First-principles data

compound, symmetry, system, functional, remark, result
monoclinic zirconia, -, "Ti_Zr–Hf_Zr center, charge -2, spin 1, about C1 symmetry, nucleus: O with 3 Zr at 2.11 to 2.20 Å and 1 Ti at 2.26 Å, 2.26 Å from the atom with the most spin", DD-PBE0 on HSE06 geometries, -, isotropic ¹⁷O HFCC 1.96 MHz; anisotropic part b of the ¹⁷O hyperfine interaction (A∥ = a_iso + 2b) -0.92 MHz; e²qQ/h for ¹⁷O -0.58 MHz; atomic spin population (Voronoi partitioning) 0.038 electrons
rutile SnO2, P42/mnm, "F on O's site next to Ga on Sn's site, charge +1, spin 1/2, about Cs symmetry, nucleus: O with 1 Ga at 1.97 Å and 2 Sn at 2.09 to 2.10 Å, 2.77 Å from the atom with the most spin, mean of 2 alike", PBEsol on HSE06 geometries, -, isotropic ¹⁷O HFCC -2.35 MHz; anisotropic part b of the ¹⁷O hyperfine interaction (A∥ = a_iso + 2b) -9.36 MHz; e²qQ/h for ¹⁷O 5.71 MHz; atomic spin population (Voronoi partitioning) 0.060 electrons
HfZrO4, Pc, "C on O's site next to C on O's site, polar orthorhombic phase, Hf and Zr in alternate (001) planes, charge -1, spin 1/2, on the O site with 2 Hf and 2 Zr at a mean 2.19 Å and the O site with 2 Hf and 2 Zr at a mean 2.19 Å, about C1 symmetry, nucleus: O with 2 Hf at 2.12 to 2.23 Å and 2 Zr at 2.17 to 2.24 Å, 2.85 Å from the atom with the most spin", HSE06, this charge is never the stable one, isotropic ¹⁷O HFCC -6.06 MHz; anisotropic part b of the ¹⁷O hyperfine interaction (A∥ = a_iso + 2b) -1.57 MHz; e²qQ/h for ¹⁷O -1.32 MHz; quadrupolar asymmetry parameter η_Q 0.72; atomic spin population (Voronoi partitioning) 0.011 electrons; s-projected spin magnetization within the atom's PAW sphere 0.001 electrons
ferroelectric orthorhombic hafnium oxide, -, "Ti_Hf, charge -1, spin 1/2, about C1 symmetry, nucleus: O with 1 Ti at 2.12 Å and 3 Hf at 2.12 to 2.22 Å, 2.12 Å from the atom with the most spin", r2SCAN on HSE06 geometries, the electron may be partly the host's own; in a test radical the isotropic part was over 25% off the all-electron value, isotropic ¹⁷O HFCC 0.96 MHz; anisotropic part b of the ¹⁷O hyperfine interaction (A∥ = a_iso + 2b) -1.41 MHz
beta-Ga2O3, C2/m, "Be on Ga's site next to interstitial Li, charge +1, spin 1/2, on the Ga site with 4 O at a mean 1.84 Å, about Cs symmetry, nucleus: O with 4 Ga at 1.89 to 2.11 Å, 2.63 Å from the atom with the most spin, mean of 2 alike", HSE06, -, isotropic ¹⁷O HFCC -7.26 MHz; anisotropic part b of the ¹⁷O hyperfine interaction (A∥ = a_iso + 2b) -8.11 MHz; e²qQ/h for ¹⁷O -2.24 MHz; quadrupolar asymmetry parameter η_Q 0.63; atomic spin population (Voronoi partitioning) 0.043 electrons; s-projected spin magnetization within the atom's PAW sphere 0.001 electrons
alpha-alumina, R-3c, "v_O–La_Al center, charge -1, spin 1/2, about C1 symmetry, nucleus: O with 4 Al at 1.86 to 2.06 Å, 2.9 Å from the atom with the most spin", PBEsol on HSE06 geometries, -, isotropic ¹⁷O HFCC -24.4 MHz; anisotropic part b of the ¹⁷O hyperfine interaction (A∥ = a_iso + 2b) -2.65 MHz; e²qQ/h for ¹⁷O 2.57 MHz; atomic spin population (Voronoi partitioning) 0.024 electrons
zinc oxide, -, "N_O–Ag_Zn center, charge +2, spin 1, about Cs symmetry, nucleus: O with 1 N at 1.26 Å and 2 Zn at 2.11 Å, 1.26 Å from the atom with the most spin", PBEsol on HSE06 geometries, -, isotropic ¹⁷O HFCC -8.54 MHz; anisotropic part b of the ¹⁷O hyperfine interaction (A∥ = a_iso + 2b) 18.5 MHz; e²qQ/h for ¹⁷O -7.32 MHz; atomic spin population (Voronoi partitioning) 0.413 electrons